DFT results

Task: estimate the r2SCAN meta-GGA result for CrFCl2 in Immm.
Answer: largest local spin magnetic moment μ<sub>spin</sub> 2.523 μB

Task: estimate the DFT-LDA result for monoclinic ScInCrF<sub>6</sub> in #5.
Answer: largest local spin magnetic moment μ<sub>spin</sub> 3.955 μB